| Crystal | Symmetry | Functional | Remark | Result |
|---|---|---|---|---|
| YbFeRuP2 | I-4m2 | r²SCAN | - | largest atomic moment 1.04 μB; magnetisation 0.00 T; size of the spin polarisation at Fermi level 0.0 %; lead of parallel spins over the best other order -5 meV per magnetic atom |
| thallium(I) orthoborate | P6_3/m | r2SCAN+rVV10 | without LO-TO splitting | highest zone-center phonon frequency 1220 cm⁻¹ |